DFT results

clean Ge(100)-p(2×2) with buckled dimers, C atom (in C2H5; bonded to 2 H and C, and to Ge of the surface; one of 2 alike) of the adsorbed product of the step ZnEt* → Zn* + Et* (earlier: ZnEt2 dissociates at its bond to Et), adsorbed at an areal density of 0.78/nm²
functional: r2SCAN ΔSCF on r2SCAN+rVV10 geometries
remark: its lab check passed, but had no case like this; the product may have lower forms
core-level C 1s binding energy (from the vacuum level of the adsorbate-free surface, calibrated to one measured line): 288.71 eV

bare, unpassivated (1-102) surface of the α polymorph of Al2O3, C atom (bonded to 3 H and C) of intact adsorbed EtOH, adsorbed at an areal density of 0.82/nm²
functional: r2SCAN ΔSCF on r2SCAN+rVV10 geometries
core-level C 1s binding energy (from the vacuum level of the adsorbate-free surface, calibrated to one measured line): 290.56 eV

adsorbate-free Rh(111), C atom (in C8H13Pt; bonded to 3 C and Pt) of the adsorbed product of the step Pt(MeCp)Me3 → Pt(MeCp)Me2* + Me*, adsorbed at an areal density of 1.01/nm²
functional: PBEsol ΔSCF on r2SCAN+rVV10 geometries
remark: its lab check passed, but had no case like this; the product may have lower forms; a charge-transfer final state, so the main line may lie higher
core-level C 1s binding energy (from the Fermi level, calibrated to one measured line): 284.09 eV

amorphous HfO2 surface with OH at an areal density of 6.7 nm⁻², C atom (in C12H33HfN4; bonded to 3 H and N; one of 4 alike) of reacted Hf(NEtMe)4 (turned into C12H33HfN4 (with H from the slab, on O)), adsorbed at an areal density of 0.42/nm²
functional: HSE06 ΔSCF on r2SCAN+rVV10 geometries
remark: its lab check passed, but had no case like this; one small patch, and a learned potential made the glass; other products may be lower
core-level C 1s binding energy (from the vacuum level of the adsorbate-free surface, calibrated to one measured line): 289.63 eV